First-principles data

## low-cristobalite SiO2(101) (single-silanol coverage: 4.9 nm⁻²), band of the wag of CH2 bonded to C and Zn (mixed with the rock of CH3 bonded to C; one mode per cell) at the reacting site after the step Hf-O-H* + ZnEt2 → Hf-O-ZnEt* + C2H6 (earlier: HfCl4 binds at O-H and loses Cl as HCl, then H2O replaces the grafted group's Cl with OH, releasing HCl (three times)), cell covering 1.6 square nanometres
r²SCAN+rVV10 results
remark: not checked against measurements; the product may have lower forms
IR intensity per cell from the dynamic dipole normal to the surface: 0.5 km/mol